HTaO3 [R-3, #148]; PET-MAD-S 1.6+D3(BJ) (machine-learned potential) (remark: doubtful: it relaxed to a cell whose proportions differ from the given one's by over 8%); frequency of the lowest Γ-point optical mode (negative values denote imaginary frequencies): -1482 1/cm
MgBe2N2 [P-3m1, #164]; r²SCAN+D4; frequency of the lowest Γ-point optical mode (negative values denote imaginary frequencies): 334.4 1/cm; mean high-frequency relative permittivity: 4.355; static refractive index n(0) averaged over directions: 2.087; double refraction (ne − no): 0.060
SnSi4C5 [P3m1]; DFT (r2SCAN); frequency of the lowest Γ-point optical mode (negative values denote imaginary frequencies): 107.6 1/cm
GaAlAsSb [R3m], +1.6% biaxial strain in the (0001) plane; MACE-MPA-0 (machine-learned potential); frequency of the lowest Γ-point optical mode (negative values denote imaginary frequencies): 54.88 1/cm
Ga2AlPAs2 [Pm, #6]; DFT-PBE; frequency of the lowest Γ-point optical mode (negative values denote imaginary frequencies): 60.71 1/cm
Ge3Si [P63mc], -0.8% biaxial strain in the (0001) plane; DFT-PBEsol; frequency of the lowest Γ-point optical mode (negative values denote imaginary frequencies): 49.32 1/cm
ordered Si0.5Ge0.5 [Cm, #8]; GFN1-xTB (tight binding); frequency of the lowest Γ-point optical mode (negative values denote imaginary frequencies): 51.73 1/cm
SrTiO3 [P4mm], on the lattice of BaTiO3; DFT-PBEsol; frequency of the lowest Γ-point optical mode (negative values denote imaginary frequencies): -116.5 1/cm; mean high-frequency relative permittivity: 5.785; static refractive index n(0) averaged over directions: 2.405; double refraction (ne − no): -0.168; vs experimental value: unstrained SrTiO3 (cubic, Pm-3m): refractive index = 2.41 (mean index); unstrained SrTiO3 (perovskite, Pm-3m): electronic permittivity = 5.2; unstrained SrTiO3 (phase not stated): size of the birefringence = 0.0024 (single crystal, fully 18O-substituted, approximate low-temperature maximum, under 1.40 kV/cm along [110], rotating analyzer)
4H-ZnSe [P63mc, #186]; SevenNet-l3i5 (machine-learned potential); frequency of the lowest Γ-point optical mode (negative values denote imaginary frequencies): 37.93 1/cm
ordered Sn0.5Ge0.5S [R3m, #160]; DFT-PBE; frequency of the lowest Γ-point optical mode (negative values denote imaginary frequencies): 59.63 1/cm
TiMo3Co8 [P-4m2, #115]; PET-OMat-S (machine-learned potential); frequency of the lowest Γ-point optical mode (negative values denote imaginary frequencies): -45.66 1/cm
Ba3GeO4 [Pm-3m]; MACE-MPA-0 (machine-learned potential); frequency of the lowest Γ-point optical mode (negative values denote imaginary frequencies): -372.6 1/cm
ordered Sc0.75Al0.25N [Cmmm, #65], biaxially strained by +1.6% in the (001) plane; PET-OMAD-S (machine-learned potential); frequency of the lowest Γ-point optical mode (negative values denote imaginary frequencies): 136.8 1/cm
Li3Pb [Fm-3m, #225]; DFT (r2SCAN); frequency of the lowest Γ-point optical mode (negative values denote imaginary frequencies): 193.9 1/cm
Pb3Si4C5Ge2 [Cm]; MACE-MPA-0 (machine-learned potential); frequency of the lowest Γ-point optical mode (negative values denote imaginary frequencies): -27.53 1/cm
In4TeSeS2 [Pm]; DFT-PBEsol; frequency of the lowest Γ-point optical mode (negative values denote imaginary frequencies): 34.38 1/cm
NbMnCoIn [F-43m, #216]; DFT-PBEsol; frequency of the lowest Γ-point optical mode (negative values denote imaginary frequencies): 183.6 1/cm
SrTiO2Se [Pmm2, #25]; PET-OMat-S (machine-learned potential); frequency of the lowest Γ-point optical mode (negative values denote imaginary frequencies): -114.1 1/cm
VSeTe, sheet, on the lattice of MoSeTe; DFT-PBE; frequency of the lowest Γ-point optical mode (negative values denote imaginary frequencies): 102.1 1/cm
Ce2TiO6 [P-3m1, #164]; MACE-MPA-0+D3(BJ) (machine-learned potential); frequency of the lowest Γ-point optical mode (negative values denote imaginary frequencies): -149.2 1/cm
HfSi3C2Ge2 [R3m, #160]; PET-OMat-S (machine-learned potential); frequency of the lowest Γ-point optical mode (negative values denote imaginary frequencies): 40.08 1/cm
ordered CdSe0.5S0.5 [Pmn21, #31]; DFT-PBE; frequency of the lowest Γ-point optical mode (negative values denote imaginary frequencies): 38.61 1/cm
elpasolite Cs2LiLaCl6 [Fm-3m, #225], 1 GPa; DFT-PBE; frequency of the lowest Γ-point optical mode (negative values denote imaginary frequencies): 18.21 1/cm; mean high-frequency relative permittivity: 2.928
alpha′-Ga2S3 [Cc, #9]; PBE+D3; frequency of the lowest Γ-point optical mode (negative values denote imaginary frequencies): 70.54 1/cm
4H-Ge, [1-100], [11-20] shear strain component = +5.4%; GFN1-xTB (tight binding); frequency of the lowest Γ-point optical mode (negative values denote imaginary frequencies): 40.48 1/cm
rutile (TiO2), biaxially strained by +0.5% in the (001) plane; DFT (r2SCAN); frequency of the lowest Γ-point optical mode (negative values denote imaginary frequencies): 67.26 1/cm; mean high-frequency relative permittivity: 6.975; static refractive index n(0) averaged over directions: 2.641; vs experimental value: unstrained TiO2 (rutile, P42/mnm): electronic permittivity = 7, refractive index = 2.76 (powder, pigment)
Hf2ZrNiSi4 [Pm]; PET-OMat-S (machine-learned potential); frequency of the lowest Γ-point optical mode (negative values denote imaginary frequencies): 87.65 1/cm
KNaSe [F-43m, #216], at the lattice parameters of RbNaSe; DFT (r2SCAN) (remark: doubtful); frequency of the lowest Γ-point optical mode (negative values denote imaginary frequencies): 109.3 1/cm
ordered Zr0.5Ti0.5Ge [Pmma, #51]; PET-OMat-S (machine-learned potential); frequency of the lowest Γ-point optical mode (negative values denote imaginary frequencies): 24.21 1/cm
HfZrN2 [P-3m1]; MACE-MPA-0 (machine-learned potential); frequency of the lowest Γ-point optical mode (negative values denote imaginary frequencies): 92.05 1/cm
ordered In0.75Al0.25As [Cm, #8]; PET-OMat-S (machine-learned potential); frequency of the lowest Γ-point optical mode (negative values denote imaginary frequencies): 42.92 1/cm
Zn3SSe2 [I-4m2, #119]; DFT-PBEsol; frequency of the lowest Γ-point optical mode (negative values denote imaginary frequencies): 61.06 1/cm